First-principles data

[r²SCAN+SOC] HfRu3C in Pm-3m, substitutional boron impurity at the carbon site, 1-in-8 replacement: substitutional energy = -0.8 eV
[PET-OMat-S (machine-learned potential)] MoCr7 in R-3m, substitutional vanadium impurity at the chromium site (site 3 of 3), 1-in-28 replacement: substitutional energy = -0.4 eV
[r²SCAN] magnesium metavanadate in C2/m, substitutional arsenic impurity at the oxygen site (2-fold site), 1-in-36 replacement (remark: doubtful: it includes the strain energy of another functional's geometry): substitutional energy = 5.8 eV
[PBEsol] Sc2Ni5Cu5 in Pmmm, Ti substituting for Sc (next to 10 Cu and 8 Ni), 1 in 4: substitutional energy = 1.4 eV
[r²SCAN] Ca4MgAg5 in P4/mmm, substitutional tin impurity at the magnesium site, 1-in-4 replacement (remark: doubtful): substitutional energy = 0.1 eV
[r²SCAN+SOC] Ca2Pd6As3 in P31m, Sc substituting for Ca, 1 in 6 (remark: doubtful: it includes the strain energy of another functional's geometry): substitutional energy = 0.5 eV
[HSE06] La3YO6 in R-3, substitutional phosphorus impurity at the oxygen site (site 1 of 2), 1-in-24 replacement: substitutional energy = 7.0 eV
[SevenNet-l3i5 (machine-learned potential)] AISe in R-3m, substitutional cobalt impurity at the indium site, 1-in-7 replacement: substitutional energy = 1.1 eV
[r²SCAN] IrAg2Zn8 in Immm, substitutional gold impurity at the silver site, 1-in-8 replacement: substitutional energy = -0.7 eV
[PET-OMat-S (machine-learned potential)] La4AsTe3 in Cmmm, substitutional chlorine impurity at the tellurium site (site 2 of 2), 1-in-12 replacement: substitutional energy = -0.1 eV
[r²SCAN] Ca5Ge3O in Fmmm, substitutional gallium impurity at the germanium site (site 3 of 3), 1-in-12 replacement: substitutional energy = 0.4 eV
[LDA] NaAg3S2 in Fd-3m, substitutional copper impurity at the silver site, 1-in-12 replacement (remark: doubtful: it includes the strain energy of another functional's geometry): substitutional energy = 0.0 eV